We ran B3LYP on cubic NH4Cl (P-43m, no. 215) and found that its volume per atom is 10 Å³ per atom.
We ran B3LYP on chalcopyrite-type ZnSiP2 and found that its rigidity modulus μ of the isotropic aggregate is 58.3 GPa, its aggregate Young's modulus is 142 GPa, its isotropic Poisson's ratio is 0.215, its elastic stiffness constant C11 is 139 GPa, its elastic stiffness constant C12 is 51.3 GPa and its elastic stiffness constant C13 is 57.2 GPa.